Within HSE06, Hf2CN4 (P-3m1) (-2% uniaxial strain along [0001]) is found to have a theoretical band gap of 3.6 eV. NiRhV6 (Pm-3) was studied in SCAN+rVV10, where its density of states within about 0.2 eV of the Fermi level equals 0.976 states/eV per atom. NbPt3 (Pm-3m) (+1% biaxial strain parallel to (001), zero out-of-plane strain) was studied in PBEsol (remark: without LO-TO splitting), where its highest zone-center phonon equals 159 cm⁻¹. Within LDA, B6TaW2 (R-3m) (uniaxial ε_[11-20] = -1.5%, ε_⊥ = 0) is found to have a density of states within about 0.2 eV of the Fermi level of 0.303 states/eV per atom. Within SG4, O8RuW3 (Immm) (remark: doubtful: the cell and its end members may not have kept one structure) is found to have an energy of mixing from RuO2 and WO2 in the P42/mnm structure of -56.28 meV/atom. Within r²SCAN, zinc-blende BeS (F-43m) (+1% biaxial strain in the (111) plane) is found to have a volume of 15 Å³ per atom. AlAs3Ga2 (I-4m2) (external pressure of 0.5 GPa) was studied in r²SCAN, where its change in volume equals -0.663 %. ordered K0.5Na0.5NbO3 (Pm) (biaxial ε_∥ = -1.5%, (001) plane) was studied in r²SCAN, where its theoretical band gap equals 2.5 eV.